rhombohedral CaYTeSe in R3m by DFT-r2SCAN → a 4.238 Å, c-axis length 21.29 Å, mass density 5.049 g/cm3, average nearest-neighbor distance 2.970 Å, minimum atomic pair distance r<sub>min</sub> 2.925 Å
monoclinic InMnI<sub>3</sub>(110) surface in C2/m, 8.5 Å film by DFT-PBEsol (remark: not the ground state) → magnetic moment per atom 1.00 μB per atom
tetragonal HfPt<sub>6</sub>Cu in P4/mmm, nickel-on-copper substitution (Ni<sub>Cu</sub>), 1 in 4 by DFT-HSE06 (remark: doubtful) → net μ<sub>spin</sub> per cell 6.166 Bohr magnetons
L10 FeNi in P4/mmm, (110) surface, 10.5 Å film by vdW-DF → electron work function 4.42 eV
monoclinic MgCdZnO<sub>3</sub> in P2/m by DFT-PBEsol → G<sub>H</sub> 58.81 GPa, Young's modulus E in the Hill approximation 157.1 GPa, Poisson's ratio ν<sub>H</sub> in the Hill approximation 0.336
Ta<sub>3</sub>Al, (010) slab, about 10 Å thick (on the ordered crystal's own axes), with In for the outermost Al by DFT-PBEsol → average nearest-neighbor distance 2.756 Å, thickness d from the bottommost to the topmost atom 8.309 Å, nearest-neighbour separation between a substitutional atom and the host film 2.884 Å
tetragonal TiCu<sub>6</sub>GeSe<sub>8</sub> in I-4m2, tellurium-on-selenium substitution (Te<sub>Se</sub>) (next to 3 Cu and 1 Ti), 1 in 16 by r2SCAN+SOC → near-Fermi-level density of states (DOS, window half-width ≈ 0.4 eV) 0.534 states/eV per atom
γ-lithium tetrathiophosphate, neutral interstitial argon atom (Ar<sub>i</sub>), 32-atom cell by DFT-HSE06 → computed largest energy gap near the Fermi level 3.762 eV, computed ε(lowest unoccupied) − ε(highest occupied) 3.762 eV
rhombohedral K<sub>5</sub>LiSb<sub>2</sub> in R-3m by DFT-HSE06 (remark: doubtful: it includes the strain energy of another functional's geometry) → E<sub>form</sub> -0.49 eV/atom
monoclinic In<sub>4</sub>AlAs<sub>3</sub>Sb<sub>2</sub>(010) surface in Cm, 8.7 Å film by DFT-r2SCAN → E<sub>surf</sub> 0.51 J/m^2
tetragonal ScGa<sub>3</sub>Al<sub>2</sub>N<sub>6</sub> in P-4m2 by DFT-r2SCAN → a 3.195 Å, c-axis length 13.54 Å
monoclinic Pt<sub>2</sub>Cu<sub>3</sub> in C2/m by DFT-r2SCAN → near-Fermi-level density of states (DOS, window half-width ≈ 0.4 eV) 0.564 states/eV per atom
tetragonal YPd<sub>2</sub>Zn<sub>4</sub> in P4<sub>2</sub>/mnm by DFT-HSE06 → near-Fermi-level density of states (DOS, window half-width ≈ 0.4 eV) 0.297 states/eV per atom
rhombohedral Al<sub>5</sub>PAs<sub>2</sub>Sb<sub>2</sub> in R3m, neutral aluminum vacancy defect (v<sub>Al</sub>) (site 4 of 5), 70-atom cell, from the pure elements by DFT-PBEsol (remark: doubtful) → E<sub>f</sub> 3.32 eV
orthorhombic Mg<sub>8</sub>Ru<sub>4</sub>AlIn<sub>3</sub> in Imm2 by PET-OMat-S (machine-learned potential) → E<sub>form</sub> -0.07 eV/atom
cubic ScHfIrCu(110) surface in F-43m, 4.5 Å film by DFT-r2SCAN → E<sub>surf</sub> 1.54 J/m^2
monoclinic Co<sub>3</sub>NiS<sub>8</sub> in C2/m by rVV10 → volume 15.8 A^3/atom
tetragonal Sc<sub>3</sub>ZnAl<sub>2</sub>(110) surface in P4/mmm, 9.3 Å film by vdW-DF3-opt2 → computed energy gap 0.00 eV
orthorhombic LaCuO<sub>3</sub>(010) surface in Pbcm, 19.0 Å film by DFT-HSE06 → E<sub>surf</sub> 0.98 J/m^2
orthorhombic Zr<sub>5</sub>C<sub>4</sub>N(001) surface in Immm, 16.4 Å film by BEEF-vdW → electron work function 3.45 eV
triclinic CuHgF<sub>5</sub> in P-1 by DFT-PBEsol → maximum local spin moment 0.867 Bohr magnetons
Rb2PbTe2 in Ibam by DFT-r2SCAN → computed largest energy gap near the Fermi level 1.744 eV, computed ε(lowest unoccupied) − ε(highest occupied) 1.744 eV
tetragonal RuNi<sub>2</sub>Ga<sub>3</sub>(101) surface in P4/mmm, 8.4 Å film by r2SCAN+rVV10 → electron work function 4.65 eV
GeSi2 in Pmna, (001) surface, 5.5 Å film, hydrogen-capped by DFT-HSE06 → computed minimum vertical band gap 2.655 eV
tetragonal Ag<sub>3</sub>Cu<sub>2</sub> in P4/mmm by r2SCAN+SOC (remark: doubtful: it includes the strain energy of another functional's geometry) → E<sub>form</sub> 0.06 eV/atom
tetragonal LaPd<sub>6</sub>In in P4/mmm, tin-on-indium substitution (Sn<sub>In</sub>), 1 in 4 by DFT-r2SCAN → substitution energy E<sub>sub</sub> -0.13 eV
rhombohedral Mg<sub>2</sub>Cd<sub>3</sub>SeTe<sub>4</sub>(11-20) surface in R3m, 6.8 Å film by DFT (LDA) → VBM depth below vacuum 5.66 eV
SmRuGe in P4/nmm, (100) surface, 6.4 Å film by PET-OMat-S (machine-learned potential) → E<sub>surf</sub> 1.31 J/m^2
rhombohedral SnPS<sub>3</sub> in R-3 by r2SCAN+rVV10 → a 6.583 Å, c-axis length 19.17 Å, mass density 3.405 g/cm3, average nearest-neighbor distance 2.204 Å, mean interlayer distance 6.390 Å [lab value: SnPS3 (monoclinic, Pc): density = 3.574 g/cm³ (single crystal, calculated from X-ray cell)]
cubic NbNi<sub>2</sub>Sn in Fm-3m by GAM (remark: doubtful: it includes the strain energy of another functional's geometry) → E<sub>form</sub> -0.32 eV/atom
orthorhombic Ta<sub>3</sub>V<sub>2</sub>Ni in Cmmm by DFT-r2SCAN → computed energy gap 0.00 eV
tetragonal actinium oxychloride(100) surface in P4/nmm, 6.3 Å film by DFT-HSE06 → E<sub>surf</sub> 0.75 J/m^2